Calculated properties

r2SCAN predicts that WAl₄ (space group Cm, monoclinic) has a formation energy per atom of -0.2 eV atom⁻¹.

r²SCAN+rVV10 predicts that interstitial Ag in InGa7Sb8 (space group F-43m) has an Ag binding energy (one added atom) of -1.72 eV, a relaxation volume of one Ag interstitial of 26.2 Å3 and a M_tot(host cell + one Ag atom) − M_tot(host cell) of 0.00 μ_B.

r2SCAN gives Ti₂₄Mo₈C₂₄N (space group Pmm2, orthorhombic) (ISPIN = 1) an average volume per atom of 11 Å³ per atom.

r2SCAN gives a neutral magnesium-site vacancy in rock-salt MgS (space group Fm3̄m, cubic) (μ_Mg at the Mg-rich limit) a formation energy E_f of 6.0 eV.

r2SCAN predicts that Cd2V2O7 (space group C2/m) has a surface oxygen vacancy formation energy of 3.99 eV.

optB86b-vdW predicts that ThNCl (space group R3̄m, rhombohedral) has an average volume per atom of 22 Å³ per atom.

LDA gives MgSi (space group P21/m) a formation energy per atom of -0.1 eV atom⁻¹.

r²SCAN+rVV10 gives Li₄Sr₃La₅O₁₂ (space group Pm, monoclinic) a shear modulus of 63 GPa and an E of 160 GPa.

r2SCAN predicts that a (112) slab of PrAgAs₂ (space group P4/nmm, tetragonal) (remark: on (112), nearest to Ag and As) has a kinetic barrier to dissociation of surface-bound H₂ with the r2SCAN meta-GGA of 0.73 eV, an activation barrier E_a for dissociative adsorption of H₂(g) calculated with the r2SCAN functional of 0.558 eV, an adsorption energy ΔE_ads of H₂ dissociated into neighboring fragments, calculated with r2SCAN of -0.53 eV and a r2SCAN saddle-point energy for H₂ dissociation of 0.56 eV.

r²SCAN+rVV10 gives NaGaP (space group C2/m, monoclinic) a crystallographic density D_x of 3.43 g/cm^3, an energy relative to competing phases of 29 meV atom⁻¹ and a cohesive energy of 3.03 eV atom⁻¹.

r2SCAN predicts that millerite (NiS) (space group R3m) has a formation energy per atom of -0.5 eV atom⁻¹. In the lab, it shows a formation enthalpy of -82 kJ/mol (millerite, 298.15 K).

r²SCAN+rVV10 predicts that Cd₂Zn₂Te₃Se (space group C2, monoclinic) has a splitting between the lowest and next conduction bands at the conduction band minimum of 1.47 eV, a minimum splitting between the top two valence bands near the VBM of 0.00 eV, a smallest principal effective mass of holes of 0.30 m₀, a largest principal effective mass of holes of 1.37 m₀, an energy separation between the VBM and the opposite-spin valence band edge of 0.00 eV and an energy separation to the next band at the valence band maximum of 0.05 eV.